First-principles data

Zr₃IrNi₂Zn₃ (P6̄2m, no. 189)
functional: r2SCAN
mean atomic volume: 15.9 Å³/atom

Ni₃Cu₇ (C2/m, no. 12)
functional: r2SCAN
mean atomic volume: 11.1 Å³/atom

HfIrSn (F-43m)
functional: PET-OMat-S (machine-learned potential)
mean atomic volume: 21.5 Å³/atom

CdZn₂O₃ (I4/mmm, no. 139)
functional: PBEsol
mean atomic volume: 11.0 Å³/atom

Hf4IrAuSi4 (P4/m)
functional: MACE-MPA-0 (machine-learned potential)
mean atomic volume: 16.5 Å³/atom

RbSnInCl₆ (P312, no. 149)
functional: PBEsol
mean atomic volume: 33.3 Å³/atom

La4Ag3Cu (P4/mmm)
functional: r2SCAN
mean atomic volume: 26.8 Å³/atom

In₅SnSb₃Te (P1, no. 1)
functional: PET-OMat-S (machine-learned potential)
mean atomic volume: 37.2 Å³/atom

Mn₃Pt₂Ni₅ (Pmmm, no. 47)
functional: r2SCAN
mean atomic volume: 12.6 Å³/atom

Cu3AgZn2Sn2S8 (P1)
functional: PET-OMat-S (machine-learned potential)
mean atomic volume: 21.2 Å³/atom

Co₂PdCuO (P4/mmm, no. 123)
functional: SevenNet-0 (machine-learned potential)
mean atomic volume: 11.8 Å³/atom

TiNbVIr (F-43m)
functional: MACE-MPA-0 (machine-learned potential)
mean atomic volume: 15.2 Å³/atom